DFT results

When interstitial O near the interface of SiO2 on the polar faces of Al0.25Ga0.75N (0.4 Å into the amorphous SiO2 from interface 2, the N face, (000-1), of Al0.25Ga0.75N against SiO2, bonded to 1 N + 1 Si at charge +1, bonded to 1 Al + 1 Ga + 1 Si at charge -2) is calculated with HISS (remark: one site in one model; includes a wider rearrangement of the stack; the same calculation in HSE06 missed its lab check), the (+1/0) charge transition level above the VBM of Al0.25Ga0.75N is 0.99 eV. When N2H4 adsorbed on bare rutile SnO2(110) (coverage 0.78 per nm², intact) is calculated with r2SCAN+rVV10 (remark: depends on the slab's thickness), the adsorption energy, defined as E(adsorbate/surface) − E(surface) − E(free adsorbate) is -2.54 eV. We ran rev-vdW-DF2 on Ir(acac)(CO)2 adsorbed on Ir(111) precovered with 5.0 C2H5 per nm² (1.61 nm² cell, acac: acetylacetonate) (remark: this method missed its lab check on clean surfaces) and found that its energy of adsorption (negative = exothermic) is -1.41 eV and its change in adsorption energy relative to the clean surface (positive = weaker binding) is 1.58 eV. We ran r2SCAN with a full core hole on an O atom (neighbours Zn at 1.99 Å (which has 4 O), Zn at 2.07 Å (4 O), In at 2.10 Å (5 O), In at 2.11 Å (5 O)) in amorphous In-Zn oxide (In:Zn = 1:2) (defect-free, quenched sample 6, 1 eV broadening, energy scale calibrated to ZnO's measured peak) (remark: such values missed their lab check; a learned potential made the glass) and found that its oxygen K-edge XAS onset (0.25 Mb cross-section threshold) is 531.83 eV, its E_centroid (O K-edge XAS, 528–548 eV) is 538.48 eV, its photon energy of the 1st of 3 absorption maxima at the oxygen K edge is 533.8 eV, its O K-edge absorption peak energy (2nd of 3 peaks) is 535.4 eV and its energy position of peak 3 of 3 in the O K-edge absorption spectrum is 538.3 eV. When the reaction AlMe3 → AlMe2* + Me* (dissociative adsorption) on bare MgO(100) (1.41 nm² cell) is calculated with ωB97M-V//r2SCAN+rVV10 (remark: r2SCAN+rVV10 missed its lab check on barriers), the activation energy from the adsorbed state is 2.09 eV, the apparent barrier referenced to separated reactants is 0.08 eV and the reverse activation energy is 0.03 eV. When an antiparallel bilayer of MgCl2 on SnS2 in AbC BaC stacking (sites lettered from the bottom, anions in capitals, strained to a common lattice) is calculated with LDA (remark: not checked against measurements), the VBM relative to the vacuum level above is -6.707 eV and the conduction-band minimum (CBM) measured from the upper-surface vacuum level is -5.267 eV. When OH/β-Si3N4(0001) with 6.0 nm⁻² Si–H and 6.0 nm⁻² NH (coverage 0.67 per nm², reacted: its O on 1 Si, H came loose from the slab, and in the surface 1 Si-H bond opened) is calculated with HSE06-D3//r2SCAN+rVV10 (remark: not checked against measurements; other products may be lower), the reactive adsorption energy from the gas (negative if exothermic) is -1.71 eV. When the etch step (*Si)2(*SiF)SiF + F2(g) → (*Si)(*SiF)SiF2 + *SiF (F2 breaking the Si-Si back bond; doped with P; P in place of a subsurface Si, two bonds from the site) on Si(100)-(2×1), with one F on each dimer atom (1.18 nm² cell) is calculated with HSE06-D3(BJ)//r2SCAN+rVV10 (remark: a state is metallic, and so sensitive to the k-mesh; for very heavy doping, and the dopant's effect is uncertain by about 0.1 eV; its electronic state is in doubt; its k-points omit Γ, so the gap may be too wide), the calculated electronic gap of the thin product slab (surface states included, no gas-phase products present) is 0.15 eV, the vacuum-aligned highest occupied level of the product slab, free of gaseous products is -5.45 eV and the slab LUMO energy vs. vacuum after reaction, with any gas-phase product removed is -5.30 eV. We ran ωB97M-V/SMD//B3LYP-D4 on H3O⁺-assisted cleavage of the Si–O bond by H3PO4 in water for the Si(OH)3-OSi(OH)3 cluster model of SiO2 (3 further explicit waters, etchant at 1 mol/L, its parts already together, an alternative to the lowest path found, associative path) (remark: this method missed its lab check) and found that its ΔG‡(25 °C, largest rise from reactants or any earlier minimum) is 76.5 kJ/mol. When the etch step *AlCl + Cl2(g) → *AlCl-Cl + Cl (on 1 Al), where Cl is shared with Al (Cl2 splitting its Cl-Cl bond; once the site has reacted with 1 Cl2) on clean (10-10) facet of AlN (0.93 nm² cell) is calculated with r2SCAN+rVV10 (remark: the saddle covers only a later part of the step; charges from the smooth valence density), the Bader effective charge of the reacting Al atom at the reaction's saddle point is 2.41 e and the Bader effective charge of the reacting N atom at the reaction's saddle point is -2.32 e. We ran RPBE on r2SCAN geometries on Pd at the Si position (Pd_Si) in NiSi2 (nickel disilicide) (space group Fm-3m) (remark: not checked against measurements; may not be converged with the cell's size) and found that its solution energy of Pd relative to bulk Pd and bulk Si is -0.75 eV. We ran HSE06 on r2SCAN geometries on an O atom (bonded to 2 In and 2 Ga; 2.94 Å from the defect) at an O vacancy holding one H (charge +1; as H on metal; the missing O was bonded to 2 In and 2 Ga; nearest metals Ga at 1.8 Å, In at 2.2 Å, Ga at 2.3 Å, In at 2.4 Å and Ga at 3.4 Å) in amorphous In-Ga-O with In:Ga = 2:1 (remark: such values missed their lab check; a learned potential made the glass; the structure isn't a minimum in HSE06; the sign means little, as η is near 1) and found that its C_Q(¹⁷O) is 2.59 MHz. We ran RPBE//r2SCAN+rVV10 on the etch step Cl2(g) → 2 Cl (each on 3 Ni) (Cl2 breaking its Cl-Cl bond) on bare nickel (111) facet (0.83 nm² cell) (remark: not checked against measurements) and found that its energy of reaction, separated reactants to product is -3.42 eV. When As at the O position (As_O) in monoclinic zirconium(IV) oxide (on the O site with 3 Zr neighbours at a mean 2.09 Å, net spin 0 μB at charge +3 and 1 μB at charge +2, in a metastable form at charge +3) is calculated with HISS (remark: it has rearranged away from the named sites; one charge is never the lowest (negative U); such barriers missed their lab check, and real ones can be far lower), the classical barrier for electron capture at charge state +3 (configuration-coordinate diagram) is 0.75 eV and the Marcus barrier for electron capture in charge state +3 is 0.14 eV. When a lone Bi adatom at a square-microfaceted A step on Rh(111) is calculated with RPBE (remark: the same calculation in r2SCAN+rVV10 missed its lab check on metal adatoms), the E_ads at the step foot (vs. free atom, negative = bound) is -4.390 eV. When Rh at the Zr position (Rh_Zr) in ZrB2 (zirconium boride) (space group P6/mmm) (rich limits set by the pure elements or spontaneous vacancies, ignoring other compounds) is calculated with optB86b-vdW on r2SCAN geometries (remark: not checked against measurements; may not be converged with the cell's size), the defect formation energy of dissolved Rh, Zr-rich chemical potentials, bulk Rh reference is 4.71 eV and the defect formation energy of dissolved Rh, B-rich chemical potentials, bulk Rh reference is 1.55 eV. We ran transition-state theory with Eckart tunneling on ωB97M-V//ωB97X-D3(BJ) on the gas-phase ligand exchange NiCp(NO) + AlH3 → NiH(NO) + AlH2Cp (remark: not checked against measurements; in ωB97M-V at 300 °C it's limited by the products' separation, so only an upper bound; spin-contaminated; overstated, as the saddle lies below the reactants) and found that its base-10 logarithm of the limiting high-pressure rate constant k_∞ in cm³ molecule⁻¹ s⁻¹ at 100 °C is -23.2, its base-10 logarithm of the limiting high-pressure rate constant k_∞ in cm³ molecule⁻¹ s⁻¹ at 200 °C is -19.6, its base-10 logarithm of the limiting high-pressure rate constant k_∞ in cm³ molecule⁻¹ s⁻¹ at 300 °C is -17.3 and its base-10 logarithm of the limiting high-pressure rate constant k_∞ in cm³ molecule⁻¹ s⁻¹ at 400 °C is -15.6. We ran ωB97X-D3(BJ) on Ti(NH2)3Cl + NH3 → Ti(NH2)4 + HCl (gas-phase protonolysis) and found that its length of the newly formed Ti–N bond in the first product is 1.89 Å, its Mayer bond index for the Ti-N bond formed in the first product is 1.06, its q_Hirshfeld(Ti) in product 1 is 0.58 e, its newly formed H–Cl bond distance in product 2 is 1.28 Å and its MBO(H–Cl) for the new bond in the second product is 0.99. We ran PBEsol on HSE06 geometries on the Ca-Zn pair (Ca_Ga–Zn_Ga) in GaN (gallium mononitride) (charge -1, spin 1/2, about Cs symmetry, nucleus: Ca with 4 N at 2.21 to 2.26 Å, part of the defect, 2.23 Å from the atom with the most spin) and found that its C_Q(⁴³Ca) is -1.49 MHz and its ∫(ρ↑ − ρ↓) dV over the atom's Voronoi cell is 0.035 electrons. When the post-reaction complex of the ligand exchange IrF6 + Ga(CH3)3 → Ir(CH3)F5 + Ga(CH3)2F in the gas phase (quartet) is calculated with ωB97X-D3(BJ), the length of the Ir–F bond that is cleaved in the reaction is 4.04 Å, the bond order (Mayer) of the Ir–F bond broken on going from reactants to products is 0.00, the length of the Ga–C bond that is cleaved in the reaction is 4.82 Å, the bond order (Mayer) of the Ga–C bond broken on going from reactants to products is 0.00, the r_Ir–C (bond formed during the reaction) is 2.02 Å and the Ir-C Mayer bond order (bond formed by the reaction) is 1.01. We ran PBEsol ΔSCF on r2SCAN+rVV10 geometries on a C atom (in C12H9Co2O6; bonded to O and Co, and to Pt of the surface; one of 4 alike) of reacted dicobalt hexacarbonyl tert-butylacetylene (split into C12H9Co2O6 (on Pt) and H (on Pt)) on pristine platinum (111) substrate (coverage 0.94 per nm²) (remark: its lab check passed, but had no case like this; other products may be lower) and found that its C 1s core-level binding energy (CLBE, Fermi-level reference, aligned to one measured peak) is 285.77 eV. We ran PBEsol ΔSCF on r2SCAN geometries on the Ta-Y pair (Ta_Hf–Y_Hf) in HfZrO4 (hafnium zirconate) (space group Pc) (polar orthorhombic phase, Hf and Zr in alternate (001) planes, charge 0, atom: Ta with 7 O at 1.89 to 2.22 Å, part of the defect) (remark: such values missed their lab check, which had only other elements; the frozen core may make Ta's shifts 10 to 20% too large) and found that its Ta 4f core-level binding energy shift relative to substitutional Ta on the Hf site in charge state +1 is -0.20 eV. We ran HSE06 on interstitial O near the interface of amorphous HfO2 on amorphous InGaZnO4 (0.8 Å into the amorphous InGaZnO4 from interface 2, bonded to 1 Hf + 1 In + 1 O at charge +1, bonded to 1 Ga + 2 Hf at charge -2) (remark: one site in one model; shallow levels aren't counted) and found that its equilibrium trap charge state with E_F at E_v of a-InGaZnO4 is 1 e and its equilibrium defect charge in the n-type limit, E_F = E_C of amorphous InGaZnO4 is 0.00 e. We ran HSE06-D3(BJ)//r2SCAN+rVV10 on the etch reaction SnF4(s) + NMe3(g) → SnF4(NMe3)(g) of bulk crystalline SnF4 (space group I4/mmm) (remark: only r2SCAN+rVV10 has a lab check's verdict) and found that its total reaction energy per atom removed is 0.29 eV.